Crystal; Symmetry; Method; Density of states within about 0.2 eV of the Fermi energy [states/eV per atom]
RuCu7; Fm-3m; DFT (LDA); 0.657